First-principles data

Rb₃DySc₂O₆ (P6₃/mcm, No. 193) was studied in HSE06 (remark: 4f levels left out), where its calculated least direct gap equals 5.18 eV and its calculated band gap with spin-orbit coupling equals 5.10 eV.